## am-In$_2$O$_3$, O atom (bonded to 4 In; 3.54 Å from the defect) at an O vacancy holding one H (charge +1; as H on metal; the missing O was bonded to 4 In; nearest metals In at 2.0 Å, In at 2.3 Å, In at 2.4 Å, In at 2.8 Å and In at 4.0 Å)
DFT (r2SCAN) results
remark: such values missed their lab check; a learned potential made the glass
quadrupole coupling C_Q of ¹⁷O: 2.19 MHz
field-gradient asymmetry η: 0.42

## the reaction Ni(dmap)2* → Ni(dmap)* + dmap* on Al/Ni-terminated NiAl(110) precovered with 1.2 dmap per nm², 1.64 nm² cell, dmap: 1-dimethylamino-2-propoxide
harmonic transition-state theory on RPBE//rev-vdW-DF2 results
remark: the layer has a lower arrangement that the search missed; the search may have missed a lower arrangement of the layer; any barrier to entering the layer is left out; may be too fast, as any rise to the separated fragments isn't counted; DFT didn't follow the whole path
log10 of the reaction probability per collision from the gas (300 °C, if the layer doesn't block it): -13.8

## quartz (SiO$_2$) (space group P3$_2$21, No. 154), Ge$_{\mathrm{Si}}$-F$_{\mathrm{O}}$ associate, lowest-energy configuration for each charge state
hybrid DFT (HSE06) results
remark: not checked against measurements
lowest principal value of the elastic dipole (positive if it expands the crystal) (charge +1, Fermi level at the valence band top): -1.4 eV
middle principal value of the elastic dipole (positive if it expands the crystal) (charge +1, Fermi level at the valence band top): -0.5 eV
highest principal value of the elastic dipole (positive if it expands the crystal) (charge +1, Fermi level at the valence band top): 0.8 eV

## Cu$_2$O (space group Pn$\bar{3}$m, No. 224), N$_{\mathrm{O}}$, total magnetic moment 1 μB for q = 0 and 0 μB for q = -1
hybrid DFT (HSE06) results
mass-weighted displacement ΔQ between the charge states (0/-1): 2.43 amu^½ Å
largest displacement of an atom between the charge states (0/-1): 0.09 Å

## amorphous oxide of In and Zn in the atomic ratio 2:1, O atom (bonded to 3 In and 1 Zn; 2.80 Å from the defect) at an O vacancy (charge +2; the missing O was bonded to 3 In; nearest metals In at 2.3 Å, In at 2.3 Å, In at 2.4 Å, Zn at 3.1 Å and In at 3.6 Å)
LAK on r²SCAN geometries results
remark: such values missed their lab check; a learned potential made the glass
quadrupole coupling C_Q of ¹⁷O: 2.54 MHz

## reaction HCOOH* → HCOO* + H* on Mo(110) with 1.1 toluene per nm² preadsorbed, supercell area of 1.75 nm²
r²SCAN+rVV10//rev-vdW-DF2 results
remark: the same calculation in rev-vdW-DF2 missed its lab check on clean surfaces' barriers; any barrier to entering the layer is left out
energy of the transition state relative to the gas-phase reactant: -1.37 eV

## SiC (space group P6$_3$mc, No. 186), carbon recoil atom, 4H polytype, single trajectory of a 97.2 eV PKA on one of the inequivalent sites, coordinated by 4 Si, 192-atom supercell at 0 K, recoil direction about 3° from [000$\bar{1}$] and 3° from the direction to a bonded neighbor, impact parameter 0.1 Å with the Si atom 1.9 Å ahead
r²SCAN molecular dynamics results
time of the highest potential energy: 66.1 fs
distance of the struck atom from its site (at the highest potential energy): 3.66 Å
closest C-C approach in the cell: 1.12 Å
closest C-Si approach in the cell: 0.82 Å
closest Si-Si approach in the cell: 1.70 Å

## clean GaAs(001) beta2(2x4), reaction Si2H6(g) → SiH3* + SiH3* (dissociative adsorption; SiH3 goes to the Ga atom and SiH3 to the As atom) at a threefold atom at the trench's edge and the dimer atom that it bears (bare Ga and bare As), 2.55 nm² supercell
RPBE//r²SCAN+rVV10 results
remark: r2SCAN+rVV10 missed its lab check on barriers
activation barrier (from the adsorbed state): 1.31 eV
transition-state energy (relative to the separated reactants): 1.57 eV
reverse barrier: 1.86 eV
overall barrier (largest rise from any state to a later one): 1.57 eV

## (10$\bar{1}$0) surface of β-Si$_3$N$_4$ bearing 4.5 NH$_2$ and 4.5 NH per square nanometer, band of the symmetric C-H stretch of CH3 bonded to Si (3 modes per cell) at the reacting site after the step N-H* + SiMe3(NMe2) → N-SiMe3* + HNMe2, 1.3 nm² surface cell
r²SCAN+rVV10 results
remark: the product may have lower forms
mean length of the stretching bonds: 1.094 Å
Cartesian force constant between the bond's two atoms (along the bond): 29.9 eV/Å²

## Al2SbAs (space group P-4m2), interstitial B, an ordered alloy
r²SCAN+rVV10 results
remark: the spin is unsure; a lower state may be missing
unpaired electrons (charge +1): 0.0
unpaired electrons (charge 0): 1
unpaired electrons (charge -1): 0.0
local moment on the B atom (charge 0, in its PAW sphere): 0.10 μB

## zinc-blende ZnS, Cr$_{\mathrm{Zn}}$, total magnetic moment 3 μB for q = +1 and 4 μB for q = 0
HISS results
remark: such values missed their lab check
vertical emission energy if radiative (electron capture at charge +1): 2.58 eV
vertical photoionization energy (electron release from charge 0): 3.64 eV
vertical emission energy if radiative (hole capture at charge 0): 0.28 eV
vertical photoionization energy (hole release from charge +1): 1.34 eV

## reaction Ru(acac)2(CO)2* → Ru(acac)2(CO)* + CO* on Ru(0001) precovered with 3.8 NH per nm², 1.59 nm² cell, acac: acetylacetonate
RPBE//rev-vdW-DF2 results
energy of the transition state less that on the clean surface, both relative to the gas: 0.75 eV

## adsorbate-free Rh(111) surface, ordered monolayer of the phosphonic acid C6H2F5O3P (R-PO(OH)2 → RPO3H* + ½ H2, R = pentafluorophenyl), 2.68 molecules/nm², 1 per cell
optB88-vdW on rev-vdW-DF2 geometries results
remark: not checked against measurements
reaction energy per molecule (from the uncoated surface and the gas, negative if favourable): -1.94 eV

## P63mc phase of GaN incorporating 2.7×10²¹ Zr atoms per cm³ in place of 6.25% of its Ga atoms, regularly spaced neutral dopants, constrained to the pristine r2SCAN cell, no SO coupling
LAK on r²SCAN geometries results
remark: not checked against measurements; dopant states pin the Fermi level, so the carrier count is an estimate
magnetic moment per dopant: 0.38 μB
magnetic moment on Zr: 0.22 μB
magnetic moment on Zr's neighbors: -0.02 μB

## (110) surface of MgF$_2$, ligand transfer F* + Al(CH3)3 → CH3* + AlF(CH3)2, which hands CH3 to a top Mg atom (originally bonded to 5 F; already with 1 CH3 in place of as many F), 1.58 nm² supercell
HSE06-D3(BJ)//r²SCAN+rVV10 results
remark: not checked against measurements; the product has a lower form
reaction energy (from the separated reactants to the separated products): 2.00 eV

## amorphous InGaZnO_x (In/Ga/Zn molar ratio 3/1/1), Zn atom (bonded to 4 O; 3.97 Å from the defect) at an O vacancy holding one H (charge +1; as H on metal; the missing O was bonded to 2 In and 2 Zn; nearest metals Zn at 1.9 Å, Zn at 1.9 Å, In at 2.1 Å, In at 2.5 Å and Zn at 3.7 Å)
DFT (r2SCAN) results
remark: not checked against measurements; a learned potential made the glass; without the cell's charged background, about 0.2 eV higher per unit of positive charge; with the core hole its sign may differ
initial-state Zn 1s binding-energy shift (relative to its element's mean in the defect-free film): -0.02 eV
initial-state Zn 1s binding-energy shift (relative to the same atom without the defect): 0.04 eV